DFT results

zirconium sulfide ZrS<sub>2</sub> (I4<sub>1</sub>/amd) / GFN1-xTB (tight binding) (remark: doubtful: it relaxed to a cell whose proportions differ from the given one's by over 8%) / structural energy difference relative to the P42/nmc form: -15.98 meV/atom